DFT results

| compound | space group | case | theory | remark | elastic Debye temperature [K] |
|---|---|---|---|---|---|
| Ga2AlN2As | Imm2 | - | MACE-MPA-0 (machine-learned potential) | doubtful: it relaxed to a cell whose proportions differ from the given one's by over 8% | 397.9 |
| YGaCl₆ | No. 148 | in the unit cell of BiGaCl₆ | r²SCAN | - | 283.8 |